DFT results

| compound | space group | system | functional | remark | result | experiment |
|---|---|---|---|---|---|---|
| MgMn3STe3 | C2, No. 5 | - | PBEsol+SOC | - | net magnetic moment 0.00 μB/atom | - |
| alpha-Ti | P63/mmc, No. 194 | +1% uniaxial strain along [11-20], other dimensions held | DFT (PBEsol) | without LO-TO splitting | highest zone-center phonon frequency 190 cm-1 | - |
| LaNbGe | P4/nmm, No. 129 | - | DFT (PBEsol) | - | volume 22.6 Å³/atom | - |
| BaHfSb2 | R-3m, No. 166 | on the lattice of BaHfAs2 | PET-OMat-S (machine-learned potential) | without LO-TO splitting | highest zone-center phonon frequency 180 cm-1 | - |
| LaCo2SnSi | I4mm, No. 107 | - | PET-OMat-S (machine-learned potential) | - | lowest optical phonon at the zone centre (negative if imaginary) 123.2 cm⁻¹ | - |
| CuAl5 | P-3m1 | - | hybrid DFT (HSE06) | - | lowest optical phonon at the zone centre (negative if imaginary) 81.42 cm⁻¹ | - |
| Pb3Sn3Se2Te4 | C2/m, No. 12 | +3% biaxial strain in the (010) plane, other dimensions held | rVV10 | - | calculated smallest direct gap 0.270 eV | - |
| LaY2LuO6 | P3m1 | -1.5% biaxial strain in the (0001) plane | DFT (PBEsol) | - | calculated band gap 3.83 eV | - |
| MgCu2SnTeSe3 | Cm, No. 8 | - | DFT (PBEsol) | - | calculated band gap 0.00 eV | - |
| SrGeF6 | Fm-3m, No. 225 | - | SevenNet-0 (machine-learned potential) | - | lowest optical phonon at the zone centre (negative if imaginary) -40.28 cm⁻¹ | - |
| Cs2Na2Mg4SbAs3 | I4mm, No. 107 | -1.2% biaxial strain in the (001) plane | DFT (r2SCAN) | - | strain normal to the (001) plane 0.911 % | - |
| Co4Ti3Mn | Im-3m, No. 229 | - | DFT (r2SCAN) | - | formation energy -0.41 eV/atom | - |
| Ba2IrZnO6 | Fm-3m, No. 225 | - | MS-B86bl | not the ground state | formation energy -1.62 eV/atom | - |
| NaLiSeO4 | I-4, No. 82 | - | MACE-MPA-0 (machine-learned potential) | without LO-TO splitting | highest zone-center phonon frequency 788 cm-1 | - |
| GaAsS4 | I-4, No. 82 | - | r²SCAN+D4 | - | lowest optical phonon at the zone centre (negative if imaginary) 96.13 cm⁻¹; mean electronic relative permittivity 5.600; long-wavelength refractive index (mean over directions) 2.366; birefringence (extraordinary less ordinary index) 0.072 | - |
| Rb2KInI4 | P2/m, No. 10 | - | DFT (PBEsol) | - | bulk modulus 13 GPa | - |
| Sc4Ga3N7 | R3m, No. 160 | - | DFT (r2SCAN) | - | lowest optical phonon at the zone centre (negative if imaginary) 74.01 cm⁻¹; mean electronic relative permittivity 8.658; long-wavelength refractive index (mean over directions) 2.942 | - |
| Sc2CaSnO6 | R3, No. 146 | - | DFT (PBEsol) | without LO-TO splitting | highest zone-center phonon frequency 646 cm-1 | - |
| Pd2ZnAl | P4/mmm | on the lattice of Pd2AuAl | DFT (PBEsol) | - | phonon-limited resistivity at 300 K 12.2 μΩ cm | - |
| Sc2InYN4 | R3m, No. 160 | - | vdW-DF-cx | - | hole mass (harmonic mean over directions) 0.412 m_e | - |
| La2S3 | R-3c, No. 167 | - | DFT (r2SCAN) | - | lowest optical phonon at the zone centre (negative if imaginary) 71.43 cm⁻¹; mean lattice thermal conductivity at 300 K 3.479 W/(m K); lattice thermal conductivity across the c axis at 300 K 3.545 W/(m K); lattice thermal conductivity along the c axis at 300 K 3.347 W/(m K); mean lattice thermal conductivity at 300 K with a single isotope of each element 3.482 W/(m K) | La2S3 (phase not stated): thermal conductivity 2.3 W/(m K) (293 K); La2S3 (γ, Th3P4-defect structure, I-43d): thermal conductivity 2.3 W/(m K) |
| CdPb4S2Se3 | Imm2, No. 44 | on the lattice of CdHg4S2Se3 | HSE12s+SOC | doubtful: the gap is so narrow that the bands may be crossed or inverted | calculated smallest direct gap 0.084 eV | - |
| Cd2Be2STe3 | P3m1, No. 156 | - | DFT (r2SCAN) | - | mean electron effective mass 0.22 m_e | - |
| Ca2Zn4S2TeSe3 | C2 | - | DFT (r2SCAN) | - | formation energy -1.17 eV/atom | - |